Simulation summary

NbW3TiC5 [P3m1] by r²SCAN → density 11.70 g/cm³, mean distance to the nearest neighbour 2.185 Å, lattice constant a 2.956 Å, lattice constant c 14.11 Å, mean distance from the Ti site to its 6 nearest neighbours 2.212 Å
LaGaZn [C2/m], on the lattice of LaGaAl by r2SCAN+D4+SOC → density of states within about 0.2 eV of the Fermi level 0.602 states/eV per atom